Task: estimate the PBE0 result for the F–Si complex (F_O–Si_In) in bixbyite indium sesquioxide.
Answer: E_bind (F_O^{+} + Si_In^{+} -> (F_O-Si_In)^{2+}, isolated defects minus complex) 0.21 eV

Task: estimate the HSE06 result for the (010) C8H8BF2LiN2O4 surface in P2_1/m, monoclinic (terminated by O (out of ON) over O, C, LiBF2, C, O, ON, C, 2 H, C, C, 2 H, 2 H, C, C, 2 H, C, ON, O, C, LiBF2, C, O, ON and C, from the bulk band edges).
Answer: conduction band minimum below the vacuum level 4.00 eV

Q: What does r²SCAN give for La on Al's site next to Mg on Al's site in α-Al2O3 in R-3c?
A: The transition level ε(-/0) measured from the VBM is 0.92 eV.

Q: What does r²SCAN give for the (010) surface of Ga2Si2O7 in P21/c (ending in 2 O over Ga, from the bulk band edges)?
A: The ionisation energy is 8.37 eV.

Task: estimate the r²SCAN result for Ag2IrZn3 in Cmmm, orthorhombic.
Answer: cell volume per atom 14.8 Å³ per atom

Q: What does HSE06 give for Br on the O site in B6BrK3O10 in R3m, rhombohedral (Wyckoff position 9b at (0.22, 0.78, 0.49))?
A: The transition level ε(-/+) measured from the VBM is 4.21 eV and the transition level ε(-/+) measured down from the CBM is 2.44 eV.

Task: estimate the HSE06 result for Br4Cl3STi3 in P3, trigonal.
Answer: calculated band gap energy Eg of the free-standing monolayer 2.41 eV

Q: What does r²SCAN with HSE06 band edges give for a missing Ge atom in BGeLiO4 in I-4, tetragonal?
A: The number of unpaired electrons (q = -4) is 0.00.

Task: estimate the r²SCAN+rVV10 result for Co2TaTe3 in P2_1/m, monoclinic.
Answer: calculated band gap energy Eg of the free-standing monolayer 0.00 eV

Q: What does r²SCAN+rVV10 with HSE06 band edges give for a missing Si atom in Ag2CdSe3SiTe in Cm, monoclinic (growth conditions most conducive to defect formation)?
A: The formation energy at the VBM for charge state -4 is 6.68 eV.

Q: What does r²SCAN with HSE06 band edges give for Al on the Ca site in calcium monoaluminate-II (site multiplicity 4, Wyckoff letter e, coordinates 0.0 0.21 0.13)?
A: The zero-phonon line for hole capture in charge state 0 is 5.39 eV, the reorganisation energy λ for hole capture by a centre of charge 0 is 1.73 eV, the average vibrational quantum for hole capture by a center of charge 0 is 62 meV, the lower bound on the HR factor for hole capture at charge 0 is 27.8, the ΔEb (classical, nonradiative hole capture, q = 0) is 1.94 eV and the peak emission energy Eem for hole capture at charge 0 (if radiative) is 3.66 eV.

Task: estimate the HSE06 result for the (101) Cu2Fe2O5S2Sr3 surface in I4/mmm, tetragonal (terminated by FeO over O, from the bulk band edges).
Answer: ionisation energy 5.09 eV

Q: What does r²SCAN give for the Al–vacancy complex (Al_Ga–v_Ga) in indium gallium zinc oxide in P2/m, monoclinic (ordered alloy) (remark: Al_Ga–v_Ga can rearrange into a lower defect)?
A: The metastable transition level ε(2-/-) measured from the VBM is 0.69 eV.

Task: estimate the r²SCAN result for shandite-type Ni3S2Tl2.
Answer: minimum nickel–sulfur bond distance d_min 2.15 angstrom and minimum nickel–thallium bond distance d_min 2.74 angstrom

Task: estimate the r²SCAN result for the (001) surface of BaAl2O4 in P212121 (ending in Ba2O2 over Al2O3 and, on the other side, ending in Al2O3 over Al2O3).
Answer: avg. surface energy γs 1.35 J m-2, filled surface-state level above Ev 0.89 eV, empty surface state depth below EC 0.33 eV and mean tensile surface stress averaged over in-plane directions 0.4 N/m

Task: estimate the HSE06 result for a Eu dopant on a Sr site in orthorhombic GaO5ScSr2.
Answer: transition level ε(0/+) measured from the VBM 2.60 eV and transition level ε(0/+) measured down from the CBM 1.90 eV